DFT results

DFT-r2SCAN predicts that N-decorated O vacancy near the interface of amorphous SiO2 on amorphous InGaZnO4 (3.3 Å deep in a-InGaZnO4, measured from interface 1) (remark: one site in one model; includes a wider rearrangement of the stack; a lower structure may be missing; not checked against measurements) has a binding energy with respect to atomic N (positive = exothermic binding), q = +2 → +2 of 1.48 eV and a binding energy with respect to atomic N (positive = exothermic binding) at E_F = E_C of amorphous InGaZnO4 of 3.21 eV.

HISS gives N-decorated O vacancy near the interface of amorphous Al2O3 on amorphous InGaZn4O7 (2.2 Å deep in a-InGaZn4O7, measured from interface 1) (remark: one site in one model; not checked against measurements) a binding energy with respect to atomic N (positive = exothermic binding), q = +1 → +1 of 3.20 eV, a binding energy with respect to atomic N (positive = exothermic binding), q = 0 → 0 of 4.31 eV and a binding energy with respect to atomic N (positive = exothermic binding) at E_F = E_C of amorphous InGaZn4O7 of 5.39 eV.